| Compound | Case | Functional | Remark | Soft-mode share of the ionic permittivity along a | Soft-mode share of the ionic permittivity along b | Soft-mode share of the ionic permittivity along c |
|---|---|---|---|---|---|---|
| rutile-phase TiO2 containing 1 Er in place of Ti and 1 F in place of O per 8 formula units | lowest arrangement found, stress-free, space group Cm, the ideal rutile cell's axes a ≤ b | DFT-PBEsol | the same calculation in r2SCAN+rVV10 missed its lab check; functionals disagree on how polar it is; undoped rutile TiO2 comes out much too soft | 0.66 | 0.66 | 0.23 |